Calculated properties

crystal & symmetry & system & functional & mean density of states in a window of roughly ±0.4 eV centred on E$_F$ [states/eV per atom] & spin polarization around the Fermi energy [%] & net magnetic moment of the simulation cell (spin only) [μ_B] & maximum atom-resolved spin moment [μ_B] \\
\hline
CoMg & Fd-3m, cubic & V$_{\mathrm{Co}}^{×}$ (site 2 of 2), 24-atom supercell & HSE12s & 0.340 & -16.31 & 21.28 & 2.382 \\